BaPbV2O6 [P-6m2] by optB88-vdW (remark: doubtful: the gap is so narrow that the bands may be crossed or inverted) => calculated smallest direct gap 0.145 eV